When W at an interstitial site (Wᵢ) in baddeleyite-type HfO₂ (charge +3, spin 1/2, about C1 symmetry, nucleus: W with 7 O at 2.03 to 2.28 Å and 1 Hf at 2.52 Å, part of the defect and with the most spin) is calculated with DD-PBE0 on HSE06 geometries (remark: transition-metal guests' couplings missed their lab check; much of the isotropic part may be the PAW potential's error; the PAW potential made test molecules' isotropic parts too large; the orbital term is left out, and may be large; the isotropic part lacks core polarization), the isotropic ¹⁸³W hyperfine coupling a is -48.5 MHz.